DFT results

With rev-vdW-DF2, we obtain for Rb2PtBr4 (P4/mmm) a crystal density of 4.49 g/cm³ and an energy relative to competing phases of 52 meV atom⁻¹.